DFT results

The etch step Br2(g) → Br (on 1 Hf) + Br (on 2 Hf and 1 O) (Br2 breaking its Br-Br bond) on adsorbate-free amorphous HfO2 (1.19 nm² supercell) was studied in transition-state theory on r2SCAN+rVV10 (remark: not checked against measurements; a lower path may exist; one patch of a glass that a learned potential made), where its log10 of the rate constant for crossing the barrier from the initial state, in s⁻¹, at 25 °C equals 9.8, its log10 of the rate constant for crossing the barrier from the initial state, in s⁻¹, at 250 °C equals 11.0 and its log10 of the rate constant for crossing the barrier from the initial state, in s⁻¹, at 600 °C equals 11.6.
A F_i center in B-ditantalum pentoxide was studied in G0W0 from r2SCAN + r2SCAN relaxation energies (remark: a lower state may be missing; the guest may have taken a host atom's site; the host's gap is unsure; the carriers probably lie mostly on the host's atoms; not converged with the cell's size; not checked against measurements), where its (+3/+2) thermodynamic transition level above the valence band edge equals 1.46 eV and its (+2/+1) thermodynamic transition level above the valence band edge equals 1.20 eV.
The (001) surface of ZrSi2 (space group Cmcm) (axes: 3.7 × 14.8 × 3.7 Å) was studied in r2SCAN+rVV10//rev-vdW-DF2 (remark: not checked against measurements), where its surface energy equals 1.75 J/m2.
substitutional defect Al_Ga in an unsupported GaS sheet one monolayer thick was studied in r2SCAN+rVV10 (remark: not checked against measurements), where its formation energy when neutral (from fcc Al and solid Ga) equals -0.56 eV.
An O atom (bonded to 3 In and 1 Zn; 3.90 Å from the defect) at an O vacancy holding two H (charge 0; as two H on metals; the missing O was bonded to 1 In, 1 Ga and 2 Zn; nearest metals Ga at 1.8 Å, Zn at 2.0 Å, In at 2.2 Å, Zn at 2.3 Å and In at 3.6 Å) in amorphous InGaZnO4 quenched at 270 K/ps was studied in LAK on r2SCAN geometries (remark: such values missed their lab check; a learned potential made the glass), where its ¹⁷O quadrupolar coupling constant C_Q equals 2.26 MHz.
Within RPBE on r2SCAN+rVV10 geometries, a wurtzite-type ZnO(0001) capacitor with N-terminated NbN(111) electrodes at zero bias (MFM stack with abrupt interfaces, single-domain FE of 8 cation layers, rock-salt-phase NbN strained to the FE lattice) (remark: not checked against measurements; an electrode reconstructed; sensitive to the k-mesh; carriers spilled into the film in r2SCAN+rVV10, so barriers and fields reflect a pinned band edge, not the interface) is found to have an internal electric field along the film normal (positive along the polarization) of 2.8 MV/cm.
gaseous SnMeI3⁺ (doublet, cation of: triiodo(methyl)tin) was studied in ωB97X-D3(BJ), where its largest ∠I–Sn–I equals 111 degrees.
I in place of one Al atom 4.0 Å below the Al-terminated Al3Ta(110) surface was studied in rev-vdW-DF2, where its I z-coordinate relative to the top atoms of the clean slab (positive towards vacuum) equals -3.87 angstrom, its I displacement from the ideal lattice site equals 0.10 angstrom, its minimum I–Ta interatomic distance equals 2.70 angstrom, its minimum I–Al interatomic distance equals 2.94 angstrom, its Bader effective charge of I equals -1.02 e and its maximum host-atom displacement Δr_max equals 0.13 angstrom.